{"compound": "magnesium oxide (100)/InGaSb2 (001) [zincblende (100)] interface", "method": "r2SCAN+rVV10 with HSE06 band edges", "VBO (MgO − InGaSb2) [eV]": -3.10, "CBO (MgO − InGaSb2) [eV]": 3.48}
{"compound": "zinc fluoride (100)/tricalcium tungstate (010) interface", "method": "r2SCAN+rVV10 with HSE06 band edges", "VBO (ZnF2 − Ca3WO6) [eV]": -1.72, "CBO (ZnF2 − Ca3WO6) [eV]": -0.182}
{"compound": "lead fluoride (111)/lead selenide (111) interface, lattice match 2", "method": "r2SCAN+rVV10 with HSE06 band edges", "VBO (PbF2 − PbSe) [eV]": -3.35, "CBO (PbF2 − PbSe) [eV]": 1.77}
{"compound": "barium hexafluorosilicate (11-20)/CdZnTe2 (100) [zincblende (110)] interface", "method": "r2SCAN+rVV10 with HSE06 band edges", "VBO (BaSiF6 − CdZnTe2) [eV]": -5.21, "CBO (BaSiF6 − CdZnTe2) [eV]": 3.58}